Computed values

Compound	Space group	System	Theory	Remark	Result	expt.
SnAu₂Cd	F-43m	-	PBEsol	doubtful	volume 20.0 Å³/atom	-
HfS2	P63mc	-	SCAN	-	computed smallest direct gap 2.144 eV	-
ordered W₀.₂₅Mo₀.₇₅S₂	Pmm2	-	GFN1-xTB (tight binding)	doubtful: it relaxed to a cell whose proportions differ from the given one's by over 8%	electron effective mass 0.83 m_e	-
Zn3Bi	I4/mmm	on the lattice of Zn3Sn	r2SCAN	-	density of states within about 0.2 eV of the Fermi level 0.273 states/eV per atom; mean Fermi velocity 14.62 10⁵ m/s	-
ordered GaAs₀.₂₅Sb₀.₅P₀.₂₅	Pm	-	PET-OMat-S (machine-learned potential)	-	formation energy -0.20 eV/atom	-
ordered Ta₀.₅Nb₀.₅Mo	P2/m	-	PBEsol	without LO-TO splitting	highest zone-center phonon 243 cm-1	-
wurtzite copper(I) chloride	P6₃mc	-2% strain applied along the [1-100] axis	PBE	-	lowest optical phonon at the zone centre (negative if imaginary) 35.11 cm⁻¹	-
SnTe₅	Cmcm	-	PBE+D3(BJ)	-	formation energy 0.05 eV/atom	-
Zn2SeTe	P3m1	+1.5% shear strain between [1-100] and [0001]	GLLB-SC	-	computed band gap 1.11 eV	unstrained ZnSe0.5Te0.5 (alloy, F-43m): band gap = 2.3 eV
NiCo₄Fe₅	P4/mmm	-	SevenNet-l3i5 (machine-learned potential)	-	formation energy -0.09 eV/atom	-
ordered Mg₀.₅Cd₀.₅S₀.₅Se₀.₅	P3m1	under biaxial strain of -2.4% in the (10-10) plane	GW (G₀W₀@PBE)	-	computed band gap 2.34 eV	-
LaCdGe	P-6m2	-	PBE	doubtful	density 6.875 g/cm³; lattice constant a 4.534 Å; mean distance from the Cd site to its 3 nearest neighbours 2.618 Å	-